When the gas-phase reaction GaH2(SMe) → GaH2 + SMe is calculated with a collision-limit estimate on ωB97M-V//PBE0-D3(BJ) (remark: not checked against measurements), the maximum possible log10 k∞ at 200 °C, k∞ in s⁻¹ is -20.0, the maximum possible log10 k∞ at 300 °C, k∞ in s⁻¹ is -13.5 and the maximum possible log10 k∞ at 400 °C, k∞ in s⁻¹ is -8.8.
We ran a collision-limit estimate on r2SCAN-D4//PBE0-D3(BJ) on the gas-phase reaction Al(CF3)Cl2 → AlCl2 + CF3 (remark: not checked against measurements) and found that its maximum possible log10 k∞ at 200 °C, k∞ in s⁻¹ is -13.5, its maximum possible log10 k∞ at 300 °C, k∞ in s⁻¹ is -7.9 and its maximum possible log10 k∞ at 400 °C, k∞ in s⁻¹ is -4.0.
We ran a collision-limit estimate on ωB97M(2)//PBE0-D3(BJ) on the gas-phase reaction BMe2Cl → BMe2 + Cl (remark: not checked against measurements) and found that its maximum possible log10 k∞ at 200 °C, k∞ in s⁻¹ is -40.4, its maximum possible log10 k∞ at 300 °C, k∞ in s⁻¹ is -30.3 and its maximum possible log10 k∞ at 400 °C, k∞ in s⁻¹ is -23.2.
We ran a collision-limit estimate on PBE0-D3(BJ) on the gas-phase reaction YCl3 → YCl2 + Cl (remark: not checked against measurements) and found that its maximum possible log10 k∞ at 200 °C, k∞ in s⁻¹ is -39.2, its maximum possible log10 k∞ at 300 °C, k∞ in s⁻¹ is -29.4 and its maximum possible log10 k∞ at 400 °C, k∞ in s⁻¹ is -22.5.
We ran a collision-limit estimate on ωB97M(2)//PBE0-D3(BJ) on the gas-phase reaction Co(CO)2(NO)(NCMe) → Co(CO)(NO)(NCMe) + CO (NCMe: acetonitrile) (remark: not checked against measurements; the functionals disagree widely) and found that its maximum possible log10 k∞ at 200 °C, k∞ in s⁻¹ is -2.3, its maximum possible log10 k∞ at 300 °C, k∞ in s⁻¹ is 1.4 and its maximum possible log10 k∞ at 400 °C, k∞ in s⁻¹ is 3.9.
We ran a collision-limit estimate on ωB97M-V//PBE0-D3(BJ) on the gas-phase reaction GeH2(NHMe2) → GeH2 + HNMe2 (remark: not checked against measurements) and found that its maximum possible log10 k∞ at 200 °C, k∞ in s⁻¹ is 5.0, its maximum possible log10 k∞ at 300 °C, k∞ in s⁻¹ is 7.2 and its maximum possible log10 k∞ at 400 °C, k∞ in s⁻¹ is 8.7.
We ran a collision-limit estimate on ωB97M-V//PBE0-D3(BJ) on the gas-phase reaction AlHEt2 → AlEt2 + H (remark: not checked against measurements) and found that its maximum possible log10 k∞ at 200 °C, k∞ in s⁻¹ is -23.6, its maximum possible log10 k∞ at 300 °C, k∞ in s⁻¹ is -16.7 and its maximum possible log10 k∞ at 400 °C, k∞ in s⁻¹ is -11.8.
When the gas-phase reaction B(NMe2)2 → B(NMe2) + NMe2 is calculated with a collision-limit estimate on ωB97M-V//PBE0-D3(BJ) (remark: not checked against measurements), the maximum possible log10 k∞ at 200 °C, k∞ in s⁻¹ is -15.1, the maximum possible log10 k∞ at 300 °C, k∞ in s⁻¹ is -9.2 and the maximum possible log10 k∞ at 400 °C, k∞ in s⁻¹ is -5.0.
When the gas-phase reaction AlMe3(thf) → AlMe3 + THF (thf: tetrahydrofuran) is calculated with a collision-limit estimate on ωB97M-V//PBE0-D3(BJ) (remark: not checked against measurements), the maximum possible log10 k∞ at 200 °C, k∞ in s⁻¹ is 8.1, the maximum possible log10 k∞ at 300 °C, k∞ in s⁻¹ is 9.8 and the maximum possible log10 k∞ at 400 °C, k∞ in s⁻¹ is 11.0.
When the gas-phase reaction BCl2(NEtMe) → BCl2 + NEtMe is calculated with a collision-limit estimate on CCSD(T)//PBE0-D3(BJ) (remark: not checked against measurements), the maximum possible log10 k∞ at 200 °C, k∞ in s⁻¹ is -37.8, the maximum possible log10 k∞ at 300 °C, k∞ in s⁻¹ is -27.7 and the maximum possible log10 k∞ at 400 °C, k∞ in s⁻¹ is -20.7.
We ran a collision-limit estimate on PBE0-D3(BJ) on the gas-phase reaction InH2(NEt2) → InH2 + NEt2 (remark: not checked against measurements) and found that its maximum possible log10 k∞ at 200 °C, k∞ in s⁻¹ is -8.8, its maximum possible log10 k∞ at 300 °C, k∞ in s⁻¹ is -4.1 and its maximum possible log10 k∞ at 400 °C, k∞ in s⁻¹ is -0.8.
When the gas-phase reaction TaCl4(SMe) → TaCl4 + SMe is calculated with a collision-limit estimate on r2SCAN-D4//PBE0-D3(BJ) (remark: not checked against measurements), the maximum possible log10 k∞ at 200 °C, k∞ in s⁻¹ is -10.7, the maximum possible log10 k∞ at 300 °C, k∞ in s⁻¹ is -5.6 and the maximum possible log10 k∞ at 400 °C, k∞ in s⁻¹ is -2.0.